Calculated properties

## bare Cu(111), surface Cu atom (bonded to 9 Cu, and to C of the adsorbate; level with the adsorbate-free surface's top heavy atom; one of 5 alike) beside the adsorbed product of the step CCTBA → CO* + C11H10Co2O5* (CCTBA dissociates at its Co-C bond), coverage 1.14 per nm²
PBEsol ΔSCF on r2SCAN+rVV10 geometries results
remark: its lab check passed, but had no case like this; the product may have lower forms
Cu 2p3/2 binding energy (referenced to the Fermi level, calibrated to one measured line): 933.06 eV
ΔEB(Cu 2p3/2) relative to the substrate line: 0.25 eV